DFT results

formula, symmetry, method, ΔE vs. competing phases [meV/atom], N(E_F) [per eV per atom]
Y9Fe4Ni2, "P-1, #2", DFT-r2SCAN, 123, 0.81